Cl5F3H4Na4 [Cm, No. 8] / PBEsol / volume: 17.3 Å³/atom
As2Ta(100) [I4/mmm, No. 139], 10.2 Å thick film / r2SCAN / density of states within about 0.2 eV of the Fermi level: 0.684 states/eV per atom
CaI6Sr2, tellurium-for-iodine substitution (next to 2 Ca and 1 Sr) in a sheet, on 1 of 18 sublattice sites / r2SCAN / electron affinity: 5.21 eV
Ag2Au3In2(001) [P-1, No. 2], 13.2 Å thick film / PBEsol / work function: 4.11 eV
I3Ru, sheet / mBEEF / largest spin moment on one atom: 0.641 μB
Ni, niobium on a lattice site, on 1 of 27 sublattice sites / PBEsol+SOC / density of states within about 0.4 eV of the Fermi level: 1.483 states/eV per atom / largest spin moment on one atom: 0.593 μB / largest orbital moment on one atom, in size: 0.046 μB
Sc2CSe [R3m], (11-20) surface, 5.6 Å film / r2SCAN / electron affinity: 2.63 eV
stannite Ag2S4SnZn / r2SCANh / calculated widest gap near the Fermi level: 1.341 eV / calculated gap between filled and empty levels: 1.341 eV